Simulation summary

1. AlN, (Ga(Al) + Va(N)) complex, charge -2, spin 1/2, about Cs symmetry, nucleus: N with 3 Al at 1.85 to 1.86 Å and 1 Ga at 2.06 Å, 4.3 Å from the atom with the most spin, mean of 2 alike: r²SCAN on HSE06 geometries (remark: in a test radical the isotropic part was over 25% off the all-electron value) isotropic hyperfine parameter A_iso of ¹⁴N 9.78 MHz, ¹⁴N anisotropic hyperfine constant b (A∥ = a + 2b) 1.09 MHz
2. GaN, (Mn(Ga) + Li(i)) complex, charge 0, spin 5/2, about Cs symmetry, nucleus: N with 1 Li at 1.94 Å, 3 Ga at 1.94 to 1.95 Å and 1 Mn at 2.15 Å, 2.15 Å from the atom with the most spin: PBEsol on HSE06 geometries isotropic hyperfine parameter A_iso of ¹⁴N 3.08 MHz, ¹⁴N anisotropic hyperfine constant b (A∥ = a + 2b) 0.44 MHz, e²Qq/h (¹⁴N) -1.17 MHz, Voronoi spin population of the atom 0.081 electrons
3. BN (F-43m), C on N's site next to a vacancy of B, charge -1, spin 1/2, about Cs symmetry, nucleus: N with 4 B at 1.56 to 1.59 Å, 2.48 Å from the atom with the most spin, mean of 2 alike: hybrid DFT (HSE06) isotropic hyperfine parameter A_iso of ¹⁴N 5.54 MHz, ¹⁴N anisotropic hyperfine constant b (A∥ = a + 2b) 1.95 MHz, e²Qq/h (¹⁴N) 0.05 MHz, Voronoi spin population of the atom 0.030 electrons, s contribution to the site's PAW-sphere spin magnetisation 0.002 electrons, p-orbital spin population in the atom's PAW sphere 0.024 electrons